formula & space group & method & result \\
\hline
(H$_{3}$O)$_{2}$Ca(SO$_{4}$)$_{2}$ & P$\bar{1}$ & r²SCAN+D3 & density 2.09 g/cm³; energy above competing phases 27 meV/atom \\
Co8Ni12Cu3B6 & Fm-3m & PBEsol & density 8.65 g/cm³; states at Fermi level 1.09 per eV per atom \\